First-principles data

compound, case, theory, effective coordination number of Ti, mean bond length of Ti [Å], effective coordination number of Hf, mean bond length of Hf [Å], effective coordination number of Zr, mean bond length of Zr [Å]
polar Pca2₁ phase of Hf₀.₅Zr₀.₅O₂ with 12.5 cat.% Ti, "polar-phase (001) in-plane lattice, ε_∥ = 0%, this phase in its lowest-energy epitaxial orientation, single quasirandom Hf₁₄Zr₁₄Ti₄O₆₄ supercell", r²SCAN+rVV10, 6.0, 2.011, 6.7, 2.126, 6.7, 2.140